| Compound | System | Method | Remark | ⁶⁷Zn quadrupole coupling C_Q (eQV_zz/h) [MHz] |
|---|---|---|---|---|
| amorphous InGaZnO4 of low density (4.75 g/cm³) | Zn atom (bonded to 4 O at 1.97 to 2.03 Å), defect-free, quenched sample 4 | HSE06 on r2SCAN geometries | such values missed their lab check; a learned potential made the glass; the sign means little, as η is near 1 | -19.5 |